First-principles data

gaseous Cr(CO)4(PF3), name: tetracarbonyl(trifluorophosphine)chromium / B2GP-PLYP-D3(BJ)//ωB97X-D3(BJ) (remark: not checked against measurements; spin-contaminated) / vertical electron affinity (VEA) 1.36 eV / adiabatic electron affinity EA_ad 2.36 eV / vertical detachment energy of the anion 2.73 eV